DFT results

Cu1 F6 Hf1 [C2/m, monoclinic] was studied in r2SCAN+U, where its quadrupole coupling size (Hf) equals 1038 MHz and its highest NQR line (Hf) equals 221 MHz.

Within r²SCAN, Al1 La1 Pd2 Zn1 [P4/nmm, tetragonal] is found to have a quadrupole coupling size (Zn) of 5.23 MHz, a highest NQR line (Zn) of 1.57 MHz, a field gradient Vzz (Al) of -0.53 ×10²¹ V/m², a field gradient's asymmetry (Al) of 0.00, a quadrupole coupling size (Al) of 1.88 MHz and a highest NQR line (Al) of 0.564 MHz.